originally bare monoclinic HfO₂(1̄11) to which HCl has been added at 0.8 per nm², recoil ejection of HfCl from the surface, HfCl (bridging ligands included) given a 22.91 eV kick normal to and out of the surface, 6 Hf-O and 2 Cl-Hf bonds to the surface, Hf lying 1.82 Å below the top atom, 1.31 nm² lateral cell, 0 K, one MD run; r²SCAN molecular dynamics; gain in potential energy (at 112.3 fs) 12.37 eV; gain in potential energy (at 136.3 fs) 14.11 eV; gain in potential energy (at 161.8 fs) 15.11 eV; gain in potential energy (at 193.3 fs) 16.74 eV; gain in potential energy (at 232.3 fs) 17.17 eV; gain in potential energy (at 269.8 fs) 15.54 eV